Calculated properties

When Ba2NdAlO5 in P21 is calculated with r²SCAN, the electronic contribution to the dielectric constant is 3.71, the ionic permittivity is 18.5, the refractive index (RI) is 1.92, the n<sub>max</sub> − n<sub>min</sub> is 0.053, the reflectivity below the band gap is 0.100 and the α<sub>e</sub> is 17.1 Å³ per formula unit.